Simulation summary

## Sc5Hf5Ge6(100) slab (Amm2)
r2SCAN results
adsorption energy of the undissociated CH4 molecule with the r²SCAN meta-GGA: -0.31 eV

## SrO2 (I4/mmm), (001) surface
r2SCAN results
adsorption energy of the undissociated CH4 molecule with the r²SCAN meta-GGA: -0.11 eV

## CaTa2Ir2(001) slab (I4/mmm)
r2SCAN results
adsorption energy of the undissociated CH4 molecule with the r²SCAN meta-GGA: -0.15 eV

## Sc4Sn2N (I4/mmm), (001) surface
r2SCAN results
adsorption energy of the undissociated CH4 molecule with the r²SCAN meta-GGA: -0.18 eV

## Hf5Sn3(0001) slab (P6_3/mcm)
r2SCAN results
adsorption energy of the undissociated CH4 molecule with the r²SCAN meta-GGA: -0.31 eV

## Eu2MnSi2O7 (P-421m), (101) surface
r2SCAN results
adsorption energy of the undissociated CH4 molecule with the r²SCAN meta-GGA: -0.22 eV

## Sc5Ge3(10-10) slab (P6_3/mcm)
r2SCAN results
adsorption energy of the undissociated CH4 molecule with the r²SCAN meta-GGA: -0.24 eV

## Y5Pd2(100) slab (C2/c)
r2SCAN results
adsorption energy of the undissociated CH4 molecule with the r²SCAN meta-GGA: -0.13 eV

## NbSn2 (Fddd), (011) surface
r2SCAN results
adsorption energy of the undissociated CH4 molecule with the r²SCAN meta-GGA: -0.16 eV

## AgMo6S8 (R-3), (11-20) surface
r2SCAN results
adsorption energy of the undissociated CH4 molecule with the r²SCAN meta-GGA: -0.26 eV

## B2 YIr(110) slab (Pm-3m)
r2SCAN results
adsorption energy of the undissociated CH4 molecule with the r²SCAN meta-GGA: -0.16 eV

## YMgAu(11-21) slab (P-62m)
r2SCAN results
adsorption energy of the undissociated CH4 molecule with the r²SCAN meta-GGA: -0.16 eV

## Ag3InGa2Se6 (I-4), (110) surface
r2SCAN results
adsorption energy of the undissociated CH4 molecule with the r²SCAN meta-GGA: -0.12 eV

## Hf6Pt7Al16(111) slab (Fm-3m)
r2SCAN results
adsorption energy of the undissociated CH4 molecule with the r²SCAN meta-GGA: -0.22 eV

## beta-GeTe(100) slab
r2SCAN results
adsorption energy of the undissociated CH4 molecule with the r²SCAN meta-GGA: -0.15 eV

## A15 Nb3Sn(211) slab
r2SCAN results
adsorption energy of the undissociated CH4 molecule with the r²SCAN meta-GGA: -0.30 eV

## Sc2RuAl3 (P63/mmc), (10-10) surface
r2SCAN results
adsorption energy of the undissociated CH4 molecule with the r²SCAN meta-GGA: -0.20 eV

## Ga2Te5(100) slab (I4/m)
r2SCAN results
adsorption energy of the undissociated CH4 molecule with the r²SCAN meta-GGA: -0.09 eV

## AlV2O4(001) slab (Fd-3m)
r2SCAN results
adsorption energy of the undissociated CH4 molecule with the r²SCAN meta-GGA: -0.17 eV

## YNiGe2(131) slab (Cmcm)
r2SCAN results
adsorption energy of the undissociated CH4 molecule with the r²SCAN meta-GGA: -0.21 eV

## Er2Ir2Al(001) slab (Immm)
r2SCAN results
adsorption energy of the undissociated CH4 molecule with the r²SCAN meta-GGA: -0.13 eV

## SrGa2As2(210) slab (P2/m)
r2SCAN results
adsorption energy of the undissociated CH4 molecule with the r²SCAN meta-GGA: -0.17 eV

## NaInTe2 (I4/mcm), (100) surface
r2SCAN results
adsorption energy of the undissociated CH4 molecule with the r²SCAN meta-GGA: -0.09 eV

## UV2O6 (P-31m), (10-11) surface
r2SCAN results
adsorption energy of the undissociated CH4 molecule with the r²SCAN meta-GGA: -0.20 eV